DFT results

DFT-LDA gives In2Ga4PSb5 (space group P3m1) (remark: doubtful: it includes the strain energy of another functional's geometry) an enthalpy of formation of -0.08 eV/atom.
DFT (r2SCAN) gives the ScYCSe(11-20) surface (space group P6<sub>3</sub>mc, #186) (7.2 Å thin film) a valence band maximum below the vacuum level of 4.01 eV.